Si(100)-(2×1), with one I on each dimer atom, etch step (*Si)2(*SiI)SiI + I2(g) → (*Si)2SiI2 + *SiI2 (I2 breaking the Si-Si dimer bond), 1.18 nm² cell by RPBE//r2SCAN+rVV10 (remark: not checked against measurements; a ligand bridges two atoms, which the equation doesn't show; includes the strain of a crowded layer; other bonds change too) → ΔE from the separated reactants to the product 3.34 eV
bare amorphous InGaZnO4, reaction BCl3 → BCl2* + Cl* (dissociative adsorption), 1.16 nm² cell by rev-vdW-DF2//r2SCAN+rVV10 (remark: not checked against measurements; one patch of a glass that a learned potential made) → ΔE$_{rxn}$ (separated reactants → product) -2.75 eV, reaction energy (from the separated reactants to the product, at the best site found) -2.90 eV
clean Ru(0001) surface, reaction Zr(NMe2)4 → Zr(NMe2)3* + NMe2* (Zr(NMe2)4 = tetrakis(dimethylamido)zirconium), 1.01 nm² periodic slab model by r2SCAN+rVV10 (remark: not checked against measurements) → reaction energy with the products still adsorbed, referenced to the separated reactants -4.07 eV
Pt(111) with 3.7 F per nm² on its terrace, etch step *PtF3 + *F → PtF4(g) (the Pt is an adatom, and takes F from the terrace), 1.07 nm² cell by RPBE//r2SCAN+rVV10 (remark: not checked against measurements; its electronic state is in doubt; the open-shell product is less sure) → reaction energy including product desorption 0.58 eV, E$_{des}$ of the gaseous product 0.58 eV, E$_{des}$ (from the most stable adsorbed form found) 0.78 eV
reaction Al(N(CH3)2)(CH3)* → Al(CH3)* + N(CH3)2* on W(110) by rev-vdW-DF2 (remark: this method puts whole depositions too far uphill) → reaction energy relative to isolated adsorbed species, without coadsorbate interactions -0.23 eV
P2* → 2 P* on Al/Sc-terminated Al$_{3}$Sc(111) by RPBE//rev-vdW-DF2 (remark: not checked against measurements) → reaction energy relative to isolated adsorbed species, without coadsorbate interactions -0.54 eV
the reaction H2* + Cl* → HCl* + H* on Mo(110) by optB88-vdW//rev-vdW-DF2 (remark: not checked against measurements) → reaction energy relative to isolated adsorbed species, without coadsorbate interactions 1.48 eV
amorphous Y2Si2O7, reaction Y-O + HF → Y-F + H-O of one molecule with one Y-O bond, at one 2.41 Å bond picked for a low transition state, with the attacked Y bonded to 8 O, and the leaving O to 1 Si and 3 Y at angles of 96°, 101° and 151° to the bond by r2SCAN on r2SCAN+rVV10 geometries (remark: the same calculation in r2SCAN+rVV10 missed its lab check on reaction energies; a learned potential made the glass; other bonds change too; the search is unsure in glasses with a metal; the molecule falls apart with no barrier; the attacked bond doesn't fully break) → energy of reaction from the separated gas molecule and glass, negative when energetically favored -1.52 eV
elementary step SiI$_{2}$* + * → SiI* + I* on C54-TiSi$_{2}$(111) with Si termination by optB88-vdW//rev-vdW-DF2 (remark: not checked against measurements) → reaction energy relative to isolated adsorbed species, without coadsorbate interactions -0.05 eV
Al$_{2}$SiO$_{5}$ (amorphous), reaction Si-O + NH3 → Si-NH2 + H-O of one molecule with one Si-O bond, lowest value found among bonds of this type by r2SCAN+rVV10 (remark: this method missed its lab check on reaction energies; a learned potential made the glass; the search is unsure in glasses with a metal) → energy of reaction from the separated gas molecule and glass, negative when energetically favored -0.58 eV
Si(CH$_{3}$)$_{2}$(CHCH$_{2}$)* fragmentation step giving Si(CH$_{3}$)$_{2}$* + CH$_{2}$CH* on a θ-CuAl$_{2}$(001) slab terminated by Al by rev-vdW-DF2 (remark: not checked against measurements) → reaction energy relative to isolated adsorbed species, without coadsorbate interactions -0.24 eV
amorphous SiO$_{2}$ surface with an OH density of 4.1 nm⁻², reaction O-SiH2(NEt2)* → O-SiH3* + EtN=CHMe (β-hydride elimination; following O-H* + SiH2(NEt2)2 → O-SiH2(NEt2)* + HNEt2; the grafted Si is bonded to one O of the surface), 1.45 nm² simulation cell by HSE06-D3(BJ)//r2SCAN+rVV10 (remark: not checked against measurements; one patch of a glass that a learned potential made) → ΔE$_{rxn}$ (separated products) 2.27 eV, reaction energy with products still adsorbed 1.36 eV, product desorption energy 0.91 eV
the reaction SiCl2* → SiCl* + Cl* on Si/Ti-terminated Ti5Si3(0001) by r2SCAN+rVV10//rev-vdW-DF2 (remark: not checked against measurements; run without spin, with rev-vdW-DF2's change with spin added; the program warned about an electronic state) → reaction energy relative to isolated adsorbed species, without coadsorbate interactions -0.87 eV
SiIN(C(CH$_{3}$)(NCH$_{3}$))(CH$_{3}$)* → Me-amd* + SiI* on the Ru/Si-terminated (110) surface of CsCl-type RuSi, Me-amd: N,N'-dimethylacetamidinate by r2SCAN+rVV10//rev-vdW-DF2 (remark: not checked against measurements) → reaction energy relative to isolated adsorbed species, without coadsorbate interactions 0.24 eV
BHCl* → BH* + Cl* on Cu(111) by rev-vdW-DF2 (remark: not checked against measurements) → reaction energy relative to isolated adsorbed species, without coadsorbate interactions 0.04 eV
reaction Rh(cod)* → Rh(cyclo[CH2CH2CHCHCH2CHCHCH])* + H* on Rh(111) precovered with 4.0 N per nm², 1.01 nm² cell, cod: 1,5-cyclooctadiene by RPBE//rev-vdW-DF2 (remark: this method puts whole depositions too far uphill) → reaction energy relative to isolated adsorbed species, without coadsorbate interactions 0.74 eV